DFT results

| crystal | space group | system | experiment | method | remark | result |
|---|---|---|---|---|---|---|
| Sc4Se3Te3 | - | neutral Te-on-Se antisite (6-fold site) in a sheet, 20-atom cell | - | HSE06 | - | valence band maximum below the vacuum level 5.89 eV |
| SnGe₄Si | Imm2, orthorhombic | - | - | PBE | doubtful: it includes the strain energy of another functional's geometry | heat of formation 0.08 eV per atom |
| LaScTe₃ | P3m1, trigonal | isolated sheet, 2 layers thick | - | HSE06 | doubtful | valence band maximum below the vacuum level 3.87 eV |
| Mg2ZnCd5O8 | Pm | - | - | r2SCAN | - | crystal density 5.725 g/cm³; average nearest-neighbor distance 2.057 angstrom; cell length a 6.026 angstrom; lattice parameter b 3.416 angstrom; unit-cell parameter c 11.47 angstrom; interaxial angle β in the conventional cell 99.11 degrees |
| Bi₂Sb₄Te₉ | P1, triclinic | neutral Te vacancy (V(Te)) (site 6 of 9), 30-atom cell, chemical potentials of the pure elements | - | PBE+D3(BJ) | - | energy of formation 1.84 eV |
| Sr₄HfZrTi₂O₁₂ | I4/mmm, tetragonal | - | - | LAK | doubtful: it includes the strain energy of another functional's geometry | mixing energy relative to Sr₂HfTiO₆ and Sr₂ZrTiO₆ in the P4/mmm structure 0.078 meV/atom |
| gallium nitride (GaN) | Cmc2₁, orthorhombic | C on the N site (C(N)), -1.5% equibiaxial strain parallel to (11-20), C doping level 6.25% | undoped GaN (wurtzite, P63mc): band gap = 3.42 eV | PBE | - | theoretical max. energy gap near EF 2.010 eV; theoretical energy gap between occupied and unoccupied states 0.000 eV |
| chalcopyrite silver indium sulfide | I-42d, tetragonal | (110) face, 6.3 Å thick layer | - | r2SCAN | - | specific surface energy 0.45 J/m2 |
| TiSi | - | (001) film, about 10 Å thick, with V for the outermost Si | - | LDA | doubtful | WF 3.78 eV |
| half-Heusler ZrNiSn | F-43m | (110) surface, 10.7 Å film | - | CHGNet 0.3.0 (machine-learned potential) | - | specific surface energy 1.02 J/m2 |
| Cr₄O₄BrCl₃ | - | isolated sheet | - | PBE+U | - | net magnetization 1.00 μ_B/atom |
| NaCl-type lithium hydride | - | (001) face, 16.1 Å thick layer | - | PBE | - | theoretical band-gap energy 2.37 eV |